Calculated properties

Crystal	Space group	Case	Method	Shear modulus [GPa]	Young's modulus [GPa]
SrNi2Ge	P63/mmc	-	DFT (r2SCAN)	36	94
ThSiS	I4/mmm	-	DFT (r2SCAN)	67.5	168
potassium silver selenide (KAgSe)	Pnma	-	r²SCAN+rVV10	20.4	52.7
TaCo2B4	P42/mmc	-	DFT (r2SCAN)	211	518
lutetium nickel germanide (LuNiGe)	Pnma	-	DFT (r2SCAN)	69	176
HoWB4	Cmmm	-	DFT-PBE	195.9	456
Tm-Au compound TmAu3	Pmmn	-	DFT-PBE	31.5	86
cobalt indium germanide (Co3InGe2)	P6/mmm	-	DFT (r2SCAN)	92	233
Ti-In compound TiIn	P4/mmm	-	DFT (r2SCAN)	64	160
Y2CdO2Br4	P21/m	-	DFT (r2SCAN)	18	44
tungsten rhenium aluminum silicide (WReAlSi3)	P4mm	-	DFT (r2SCAN)	186	439
Zr-Ir-Be compound ZrIrBe	P-62m	-	DFT (r2SCAN)	103.5	264
Sc-Zr-In compound ScZr8In	P2_1/m	-	DFT (r2SCAN)	43	111
ThSeS	Pnma	-	r²SCAN+rVV10	44	116
Sc2NiRh	Fm-3m	-	DFT (r2SCAN)	41	111
cesium sodium vanadium oxide (CsNaV2O6)	I4/mmm	-	DFT (r2SCAN)	12.5	33
Y-Zr-Bi compound YZrBi	I4/mmm	-	DFT (r2SCAN)	39.6	101
Sc2SbS	R-3m	-	DFT-PBE	47	118
strontium niobium nitride (SrNbN2)	R-3m	no spin	DFT-PBE	121	296
TiTaGaC	P63mc	-	DFT (r2SCAN)	102	256
NaBi(BO3)2	R-3	-	DFT (r2SCAN)	41.8	104
YAc2O3I3	P21/m	no spin	r²SCAN+rVV10	22.1	54
Rb2TlAuS2	C2/c	-	r²SCAN+rVV10	5	14
strontium indium oxide (Sr3InO)	Pm-3m	no spin	DFT (r2SCAN)	18	47